Computed values

SrCaO2 (space group I41/amd)
functional: PBEsol
average electron effective mass: 0.53 mₑ